Computed values

formula & space group & system & method & remark & result \\
\hline
KLaIn2Cl6 & R3 & S substituting for Cl (site 2 of 2), 1 in 18 & PBEsol & - & lattice constant a 7.643 Å; lattice constant c 19.85 Å; mean distance from the doped site to its 4 nearest neighbours 2.834 Å; change in volume per atom -1.339 % \\
monoclinic Ag$_{2}$In$_{2}$SeTe$_{3}$ & C2, no. 5 & Si substitutional on In, substitution level 1/8 & PBEsol & - & calculated gap between filled and empty levels 0.000 eV \\
In2GaAlTe4 & I-42m & (100) surface, 8.3 Å film & PBEsol & - & electron affinity 4.73 eV \\
monoclinic GeSe$_{2}$ & C2/m, no. 12 & I substitutional on Se, substitution level 1/24 & TM & doubtful: the moment doesn't fit the electron count, so bands are partly filled on this k-mesh & net spin moment of the cell 0.748 μB; largest spin moment on one atom 0.085 μB \\
hexagonal Hf$_{2}$Mn$_{3}$Ga & P6$_{3}$/mmc, no. 194 & - & mBEEF & - & density of states within about 0.4 eV of the Fermi level 0.839 states/eV per atom \\
Sc4Si3Ge & Cm & - & PBEsol & - & density of states within about 0.4 eV of the Fermi level 0.525 states/eV per atom; energy of mixing from ScSi and ScGe in the Cmcm structure 4.122 meV/atom \\
SrThBr$_{6}$ & - & S substitutional on Br (next to 2 Th) in a sheet, substitution level 1/24 & HISS & doubtful & calculated widest gap near the Fermi level 2.406 eV \\
monoclinic HfZrV$_{2}$Se$_{8}$ & C2/m, no. 12 & two-dimensional (2D) nanosheet, 1L & rVV10 & - & work function 5.58 eV \\
orthorhombic NbTi$_{5}$Si$_{6}$ & Immm, no. 71 & Al substitutional on Si (site 1 of 3), substitution level 1/12 & SOGGA & doubtful: it includes the strain energy of another functional's geometry & substitution energy 0.43 eV \\
orthorhombic Al$_{3}$B$_{2}$As$_{5}$(100) slab & Imm2, no. 44 & 7.4-Å-thick slab & HSE06 & - & surface energy 0.76 J/m² \\
orthorhombic YRuSi & Pnma, no. 62 & - & r2SCAN & - & calculated band gap 0.00 eV \\
tetragonal Ru$_{2}$PtNiAl$_{4}$ & P4mm, no. 99 & Mn substitutional on Ru (14-fold site), substitution level 1/8 & r2SCAN & doubtful & density of states within about 0.4 eV of the Fermi level 0.342 states/eV per atom; net spin moment of the cell 3.62 μB \\